First-principles data

Compound  Theory  Remark  Thermodynamic threshold energy at 0 K [eV]
gas-phase ion-pair formation e⁻ + Sn(tBu)(NMe2) → Sn(tBu)⁺ + NMe2⁻ + e⁻  ωB97M-V//ωB97X-D3(BJ)  not checked against measurements  8.64
gas-phase dissociative ionization e⁻ + BCl(NMe3) → BCl + NMe3⁺ + 2 e⁻  r2SCAN-D4//ωB97X-D3(BJ)  not checked against measurements  8.09
gas-phase dissociative electron attachment e⁻ + AlMe2(SMe) → AlMe(SMe)⁻ + CH3  B2GP-PLYP-D3(BJ)//ωB97X-D3(BJ)  not checked against measurements  2.08
electron-induced dipolar dissociation (DD) of an isolated Mo(CO) molecule into [CO]⁺ and Mo⁻  ωB97M-V//ωB97X-D3(BJ)  not checked against measurements  13.87